ordered Ga0.5Al0.5P (P-4m2); r2SCAN; largest eigenvalue of κ_lat (r2SCAN, phonon BTE, T = 300 K): 57.20 W m⁻¹ K⁻¹; r2SCAN isotope effect P = (κ_pure − κ_nat)/κ_nat on the lattice thermal conductivity at 300 K: 2.8 %
FeAs4 (C2/m); r2SCAN; largest eigenvalue of κ_lat (r2SCAN, phonon BTE, T = 300 K): 28.94 W m⁻¹ K⁻¹
AgZn2InTe4 (I-4), temperature: 300; r2SCAN+rVV10; largest eigenvalue of κ_lat (r2SCAN, phonon BTE, T = 300 K): 3.89 W m⁻¹ K⁻¹; lattice contribution to the thermal conductivity at 300 K (directional average, single isotope per element, r2SCAN + BTE): 3.79 W m⁻¹ K⁻¹; proportion of heat-carrying phonon scattering due to four-phonon interactions in an r2SCAN BTE calculation at 300 K: 21.8 %; phonon mean free path at 50% cumulative lattice thermal conductivity at 300 K (BTE, r2SCAN): 138.6 nm; phononic thermal conductivity κph parallel to the crystallographic a axis at 300 K from the BTE at the r2SCAN level: 3.89 W m⁻¹ K⁻¹; b-axis lattice thermal conductivity at 300 K from the Boltzmann transport equation with r2SCAN: 3.89 W m⁻¹ K⁻¹
Zn2SnSiN4 (Pmn21); r2SCAN; largest eigenvalue of κ_lat (r2SCAN, phonon BTE, T = 300 K): 41.22 W m⁻¹ K⁻¹
ordered Mg0.2Cd0.8S (I-4); r2SCAN; largest eigenvalue of κ_lat (r2SCAN, phonon BTE, T = 300 K): 8.31 W m⁻¹ K⁻¹
Al5Sb3Te3 (Cm), temperature: 300; r2SCAN; largest eigenvalue of κ_lat (r2SCAN, phonon BTE, T = 300 K): 11.99 W m⁻¹ K⁻¹; lattice contribution to the thermal conductivity at 300 K (directional average, single isotope per element, r2SCAN + BTE): 8.04 W m⁻¹ K⁻¹; proportion of heat-carrying phonon scattering due to four-phonon interactions in an r2SCAN BTE calculation at 300 K: 16.4 %; phonon mean free path at 50% cumulative lattice thermal conductivity at 300 K (BTE, r2SCAN): 49.7 nm; phononic thermal conductivity κph parallel to the crystallographic a axis at 300 K from the BTE at the r2SCAN level: 4.42 W m⁻¹ K⁻¹; b-axis lattice thermal conductivity at 300 K from the Boltzmann transport equation with r2SCAN: 11.99 W m⁻¹ K⁻¹
Rb2CuTaTe4 (Fddd); r2SCAN+rVV10; largest eigenvalue of κ_lat (r2SCAN, phonon BTE, T = 300 K): 0.71 W m⁻¹ K⁻¹
Sb2TeI (R-3m); r2SCAN+rVV10; largest eigenvalue of κ_lat (r2SCAN, phonon BTE, T = 300 K): 3.38 W m⁻¹ K⁻¹; gain in phonon thermal conductivity at 300 K on removing isotope scattering (r2SCAN with a dispersion correction): 0.88 %
zinc-blende gallium(III) phosphide; r2SCAN+rVV10; largest eigenvalue of κ_lat (r2SCAN, phonon BTE, T = 300 K): 106.37 W m⁻¹ K⁻¹
copper gallium telluride (P-4m2), temperature: 300; r2SCAN; largest eigenvalue of κ_lat (r2SCAN, phonon BTE, T = 300 K): 14.54 W m⁻¹ K⁻¹; lattice contribution to the thermal conductivity at 300 K (directional average, single isotope per element, r2SCAN + BTE): 14.04 W m⁻¹ K⁻¹; proportion of heat-carrying phonon scattering due to four-phonon interactions in an r2SCAN BTE calculation at 300 K: 16.6 %; phonon mean free path at 50% cumulative lattice thermal conductivity at 300 K (BTE, r2SCAN): 146.5 nm; phononic thermal conductivity κph parallel to the crystallographic a axis at 300 K from the BTE at the r2SCAN level: 14.54 W m⁻¹ K⁻¹; b-axis lattice thermal conductivity at 300 K from the Boltzmann transport equation with r2SCAN: 14.54 W m⁻¹ K⁻¹; vs experimental value: CuGaTe2 (chalcopyrite, I-42d): thermal conductivity = 0.064 W/(cm K)
stannite copper zinc silicon sulfide (I-42m); r2SCAN; largest eigenvalue of κ_lat (r2SCAN, phonon BTE, T = 300 K): 8.04 W m⁻¹ K⁻¹
Cu2Ta4O11 (C2/c); r2SCAN; largest eigenvalue of κ_lat (r2SCAN, phonon BTE, T = 300 K): 2.08 W m⁻¹ K⁻¹
CaMg2As2 (P-3m1); r2SCAN+rVV10; largest eigenvalue of κ_lat (r2SCAN, phonon BTE, T = 300 K): 7.74 W m⁻¹ K⁻¹
Ba3In2Te2S4 (Imm2), temperature: 300; r2SCAN; largest eigenvalue of κ_lat (r2SCAN, phonon BTE, T = 300 K): 1.53 W m⁻¹ K⁻¹; lattice contribution to the thermal conductivity at 300 K (directional average, single isotope per element, r2SCAN + BTE): 0.99 W m⁻¹ K⁻¹; proportion of heat-carrying phonon scattering due to four-phonon interactions in an r2SCAN BTE calculation at 300 K: 13.6 %; phonon mean free path at 50% cumulative lattice thermal conductivity at 300 K (BTE, r2SCAN): 8.2 nm; phononic thermal conductivity κph parallel to the crystallographic a axis at 300 K from the BTE at the r2SCAN level: 1.53 W m⁻¹ K⁻¹; b-axis lattice thermal conductivity at 300 K from the Boltzmann transport equation with r2SCAN: 0.65 W m⁻¹ K⁻¹
MoTeSe (P-3m1); r2SCAN+rVV10; largest eigenvalue of κ_lat (r2SCAN, phonon BTE, T = 300 K): 31.72 W m⁻¹ K⁻¹
MgSnO3 (R3c); r2SCAN; largest eigenvalue of κ_lat (r2SCAN, phonon BTE, T = 300 K): 20.48 W m⁻¹ K⁻¹
ringwoodite (magnesium orthosilicate); r2SCAN; largest eigenvalue of κ_lat (r2SCAN, phonon BTE, T = 300 K): 33.17 W m⁻¹ K⁻¹
In2AlN3 (Cmc21); r2SCAN; largest eigenvalue of κ_lat (r2SCAN, phonon BTE, T = 300 K): 52.73 W m⁻¹ K⁻¹
CdAl4As4S (R3m); r2SCAN; largest eigenvalue of κ_lat (r2SCAN, phonon BTE, T = 300 K): 25.44 W m⁻¹ K⁻¹
HgGa4Sb4Te (R3m); r2SCAN; largest eigenvalue of κ_lat (r2SCAN, phonon BTE, T = 300 K): 4.56 W m⁻¹ K⁻¹
Cu2ZnSiTe2S2 (Fmm2); r2SCAN; largest eigenvalue of κ_lat (r2SCAN, phonon BTE, T = 300 K): 5.58 W m⁻¹ K⁻¹
double perovskite barium indium niobate; r2SCAN; largest eigenvalue of κ_lat (r2SCAN, phonon BTE, T = 300 K): 5.65 W m⁻¹ K⁻¹
Nd2GeO5 (P21/c); r2SCAN; largest eigenvalue of κ_lat (r2SCAN, phonon BTE, T = 300 K): 1.66 W m⁻¹ K⁻¹
PbZrO4 (P2/c), temperature: 300; r2SCAN; largest eigenvalue of κ_lat (r2SCAN, phonon BTE, T = 300 K): 10.59 W m⁻¹ K⁻¹; lattice contribution to the thermal conductivity at 300 K (directional average, single isotope per element, r2SCAN + BTE): 9.04 W m⁻¹ K⁻¹; proportion of heat-carrying phonon scattering due to four-phonon interactions in an r2SCAN BTE calculation at 300 K: 3.6 %; phonon mean free path at 50% cumulative lattice thermal conductivity at 300 K (BTE, r2SCAN): 46.1 nm; phononic thermal conductivity κph parallel to the crystallographic a axis at 300 K from the BTE at the r2SCAN level: 9.84 W m⁻¹ K⁻¹; b-axis lattice thermal conductivity at 300 K from the Boltzmann transport equation with r2SCAN: 6.89 W m⁻¹ K⁻¹
YHfCoAs2 (P63mc); r2SCAN; largest eigenvalue of κ_lat (r2SCAN, phonon BTE, T = 300 K): 9.16 W m⁻¹ K⁻¹; r2SCAN isotope effect P = (κ_pure − κ_nat)/κ_nat on the lattice thermal conductivity at 300 K: 0.41 %
2H-silver cobalt oxide; r2SCAN; largest eigenvalue of κ_lat (r2SCAN, phonon BTE, T = 300 K): 93.09 W m⁻¹ K⁻¹
Mg2GaAsN4 (Pmn21); r2SCAN; largest eigenvalue of κ_lat (r2SCAN, phonon BTE, T = 300 K): 66.66 W m⁻¹ K⁻¹
Cd2AsI (I-42d), temperature: 300; r2SCAN+rVV10; largest eigenvalue of κ_lat (r2SCAN, phonon BTE, T = 300 K): 0.70 W m⁻¹ K⁻¹; lattice contribution to the thermal conductivity at 300 K (directional average, single isotope per element, r2SCAN + BTE): 0.69 W m⁻¹ K⁻¹; proportion of heat-carrying phonon scattering due to four-phonon interactions in an r2SCAN BTE calculation at 300 K: 41.0 %; phonon mean free path at 50% cumulative lattice thermal conductivity at 300 K (BTE, r2SCAN): 19.5 nm; phononic thermal conductivity κph parallel to the crystallographic a axis at 300 K from the BTE at the r2SCAN level: 0.68 W m⁻¹ K⁻¹; b-axis lattice thermal conductivity at 300 K from the Boltzmann transport equation with r2SCAN: 0.68 W m⁻¹ K⁻¹
HgGa2GeAs4 (I-42m); r2SCAN+rVV10; largest eigenvalue of κ_lat (r2SCAN, phonon BTE, T = 300 K): 6.06 W m⁻¹ K⁻¹
chalcopyrite zinc tin phosphide (I-42d); r2SCAN; largest eigenvalue of κ_lat (r2SCAN, phonon BTE, T = 300 K): 38.68 W m⁻¹ K⁻¹
ordered Mg0.25Zn0.75O (Pmn21), temperature: 300; r2SCAN; largest eigenvalue of κ_lat (r2SCAN, phonon BTE, T = 300 K): 30.19 W m⁻¹ K⁻¹; lattice contribution to the thermal conductivity at 300 K (directional average, single isotope per element, r2SCAN + BTE): 29.51 W m⁻¹ K⁻¹; proportion of heat-carrying phonon scattering due to four-phonon interactions in an r2SCAN BTE calculation at 300 K: 8.1 %; phonon mean free path at 50% cumulative lattice thermal conductivity at 300 K (BTE, r2SCAN): 131.5 nm; phononic thermal conductivity κph parallel to the crystallographic a axis at 300 K from the BTE at the r2SCAN level: 26.38 W m⁻¹ K⁻¹; b-axis lattice thermal conductivity at 300 K from the Boltzmann transport equation with r2SCAN: 26.12 W m⁻¹ K⁻¹
AgCuAl2S4 (I-42m); r2SCAN+rVV10; largest eigenvalue of κ_lat (r2SCAN, phonon BTE, T = 300 K): 4.20 W m⁻¹ K⁻¹